First-principles data

## BaMg3GeN4 (Cm)
r²SCAN results
calculated smallest direct band-gap energy Eg,dir: 2.02 eV

## Cu6ScO8Cl (Fm-3m)
r²SCAN results
electronic DOS at the Fermi energy: 0.12 per eV per atom

## CaPdAuBi (F-43m)
HSE06 results
calculated band gap with SOC: 0.00 eV

## La2NiScSe5 (Cmc21)
r²SCAN results
PDOS(EF) of lanthanum 5d orbitals per eV per atom of La: 0.063
PDOS(EF) of lanthanum 4f orbitals per eV per atom of La: 0.014
PDOS(EF) of nickel 3d orbitals per eV per atom of Ni: 0.36
PDOS(EF) of scandium 3d orbitals per eV per atom of Sc: 0.15
PDOS(EF) of selenium 4p orbitals per eV per atom of Se: 0.046

## CuAl2-type Mn2B
r²SCAN results
logarithmic volume derivative of the magnetic moment: 1.71
bulk modulus B: 222 GPa

## NaSc(HPO4)2 (Cc)
r2SCAN with spin–orbit coupling results
Eg (r2SCAN+SOC): 5.59 eV

## SrEu2Ti2O7 (I4/mmm)
r²SCAN results
net magnetic moment μ: 0.00 μB per atom

## Pt2Ag2B (P4/mbm)
r²SCAN results
heat of formation: -0.19 eV atom⁻¹

## CaScMgPt2 (I-4m2)
r²SCAN results
calculated energy band gap: 0.00 eV

## Hf2S3 (R-3)
r²SCAN results
shear modulus G: 54.8 GPa
Young's modulus E: 136 GPa
Poisson ratio: 0.24
volumetric mass density: 7.42 g/cc
bulk modulus B: 87.8 GPa
AU: 0.24

## MgZr9In2 (P4/mmm)
r²SCAN results
reflection dip wavelength λ_dip: 420 nm
reflectivity at the dip wavelength: 52 %

## ScHf2Cu4Si4 (Immm)
r²SCAN results
PDOS(EF) of scandium 3d orbitals per eV per atom of Sc: 0.72
PDOS(EF) of hafnium 5d orbitals per eV per atom of Hf: 0.72
PDOS(EF) of copper 3d orbitals per eV per atom of Cu: 0.081
PDOS(EF) of silicon 3p orbitals per eV per atom of Si: 0.14

## YAg2CuF8 (P-1)
r²SCAN results
shear modulus G: 23.3 GPa
Young's modulus E: 63.5 GPa
Poisson ratio: 0.36
volumetric mass density: 5.32 g/cc
bulk modulus B: 74.9 GPa
AU: 0.89

## SrAu2GaAl (P4/nmm)
r²SCAN results
reflection dip wavelength λ_dip: 610 nm
reflectivity at the dip wavelength: 61 %

## Sr2CaAgN (P4/mmm)
r2SCAN+rVV10 results
magnitude of the N quadrupole coupling constant: 0.098 MHz
N NQR frequency ν_NQR (highest line): 0.074 MHz

## CaAgSi (Imm2)
r²SCAN results
resistivity–mean free path product along the worst axis: 36.6 ×10⁻¹⁶ Ω m²

## HfTaSe4 (C2/m)
r2SCAN+rVV10 results
heat of formation: -1.20 eV atom⁻¹

## CaPdCl6 (P-31c)
HSE06 results
calculated energy band gap: 2.78 eV

## SrRhCu2 (R3m)
r²SCAN results
plasma energy ħω_p: 4.61 eV
vF,rms: 6.06 ×10⁵ m/s
ρλ: 14.4 ×10⁻¹⁶ Ω m²
minimum plasma frequency: 2.98 eV
largest principal value of ωp: 5.23 eV
ρ × λ (best axis): 10.9 ×10⁻¹⁶ Ω m²

## AgTa3O8 (P21/c)
r²SCAN results
distance to the convex hull: 14 meV atom⁻¹
cohesive energy Ec: 6.85 eV atom⁻¹
volumetric mass density: 8.64 g/cc
heat of formation with spin-orbit effects included: -2.722 eV atom⁻¹

## Sr2AuZn4Ge3 (P-4m2)
r²SCAN results
volume per atom: 20.2 Å³ per atom

## ordered BiSI0.5Cl0.5 (Pmm2)
r2SCAN+rVV10 results
I 5p-band center vs. VBM (occupied states): -1.48 eV
Cl 3p electron count per atom (filled states): 5.5
Cl 3p-band center vs. VBM (occupied states): -2.57 eV

## C2H10Li2N2O8S2 (C2/c)
r2SCAN+rVV10 results
stiffness coefficient c11: 45.1 GPa
stiffness coefficient c12: 23.0 GPa
stiffness coefficient c13: 27.6 GPa
stiffness coefficient c22: 63.9 GPa
stiffness coefficient c23: 24.6 GPa
stiffness coefficient c33: 72.3 GPa

## FeNi2ZnN (P4/mmm)
r²SCAN results
resistivity–mean free path product along the worst axis: 22.5 ×10⁻¹⁶ Ω m²

## ZnGa5Al (P4/mmm)
r²SCAN results
mean net atomic charge of Zn from Bader analysis: 0.05 e
mean net atomic charge of Ga from Bader analysis: -0.15 e
mean net atomic charge of Al from Bader analysis: 0.69 e

## MgPd4 (I4/m)
r²SCAN results
Pd 4d electron count per atom (filled states): 9.4
Pd 4d-band center vs. EF (occupied states): -2.42 eV

## K4PaPu3S8 (R-3m)
r2SCAN+rVV10 results
heat of formation: -1.93 eV atom⁻¹

## Ca4PdAu (P4/mmm)
r²SCAN results
reflectance at a wavelength of 450 nm: 66 %
reflectance at a wavelength of 550 nm: 78 %
reflectance at a wavelength of 633 nm: 72 %
reflectance at a wavelength of 650 nm: 71 %

## LaSiP (Cmcm)
r²SCAN results
stiffness coefficient c11: 132 GPa
stiffness coefficient c12: 26.7 GPa
stiffness coefficient c13: 49.0 GPa
stiffness coefficient c22: 166 GPa
stiffness coefficient c23: 34.1 GPa
stiffness coefficient c33: 138 GPa

## Ba2PmAg5S6 (C2/m)
r²SCAN results
remark: 4f levels left out
distance to the convex hull: 0.0 meV atom⁻¹
volumetric mass density: 5.78 g/cc

## Sr2Al3Ge (R-3m)
r²SCAN results
volume per atom: 22.9 Å³ per atom

## LaTiIr2Al (I-4m2)
r²SCAN results
calculated band gap with SOC: 0.00 eV